First-principles data

We ran PBE+rVV10L on trigonal C1 N1 Ta4 (space group P-3) (remark: doubtful: it includes the strain energy of another functional's geometry) and found that its energy relative to the ordered P31m structure is -5.666 meV per atom.